DFT results

CsCl-type cobalt aluminide, neutral vacant Co site, 32-site supercell, μ_Al at the Al-rich limit / DFT-PBE (remark: doubtful: it includes the strain energy of another functional's geometry) / defect formation enthalpy ΔHf 0.08 eV
ordered Sn₀.₁₂₅Si₀.₈₇₅ (space group P3m1), neutral vacant Si site (site 1 of 7), 32-site supercell, μ_Sn at the Sn-rich limit / SevenNet-0 (machine-learned potential) / defect formation enthalpy ΔHf 2.41 eV